With DFT (PBEsol), we obtain for PtPdGeSi (Pmc21) an E_form of -0.59 eV per atom.
With PET-OMAD-S (machine-learned potential), we obtain for Pt3Pd2 intermetallic (C2/m) an E_form of -0.04 eV per atom.
With r2SCAN+D3(BJ), we obtain for SbSBr (Pnma) (remark: doubtful: it includes the strain energy of another functional's geometry) an E_form of -0.64 eV per atom.
Calculations on GeSiO4 (I41md) with DFT (PBE) (remark: doubtful: it includes the strain energy of another functional's geometry) yield an E_form of -2.06 eV per atom.
With DFT-LDA, we obtain for cesium gallium selenide (CsGaSe3) (P21/c) (remark: doubtful: it includes the strain energy of another functional's geometry) an E_form of -0.77 eV per atom.
Calculations on TaAsBr (R3m) with PET-MAD-S 1.6 (machine-learned potential) (remark: doubtful: it includes the strain energy of another functional's geometry) yield an E_form of -0.52 eV per atom.
With DFT (PBE), we obtain for Sn6SiGeO16 (Immm) an E_form of -1.74 eV per atom.
Calculations on zirconium titanium selenide (ZrTiSe4) (P2/m) with DFT-LDA (remark: doubtful: it includes the strain energy of another functional's geometry) yield an E_form of -1.23 eV per atom.